Task: estimate the r2SCAN on r2SCAN+rVV10 geometries result for a surface O atom (bonded to 3 Hf, and to Ga of the adsorbate; 3.2 Å below the adsorbate-free surface's top heavy atom) beside intact adsorbed GaMe3 on am-HfO<sub>2</sub> with a surface F concentration of 6.7 at./nm² (0.84 nm⁻² coverage) (remark: one small patch, and a learned potential made the glass; the surface is metastable, as it has a lower form).
Answer: ground-state Bader charge of O -1.35 e and q<sub>Bader</sub>(O) with the core hole (hole charge included) -0.83 e

Q: What does r2SCAN give for a complex of an O vacancy and a La-on-Zr substitution in monoclinic zirconia (P2<sub>1</sub>/c) (-1 charge state, on the oxygen site with 3 zirconium neighbors between 2.05 and 2.16 Å) (remark: the vacancy's electrons may be shared out unevenly)?
A: The net Bader charge of one oxygen atom located 2.3 Å from the centre of the defect is -1.30 e, the net Bader charge of one oxygen atom located 2.5 Å from the centre of the defect is -1.29 e, the net Bader charge of one oxygen atom located 2.6 Å from the centre of the defect is -1.34 e, the ⟨q<sub>Bader</sub>⟩ over 2 O atoms at 2.7 Å from the defect centre is -1.35 e, the net Bader charge of one zirconium atom located 2.7 Å from the centre of the defect is 2.20 e and the net Bader charge of one zirconium atom located 2.8 Å from the centre of the defect is 2.10 e.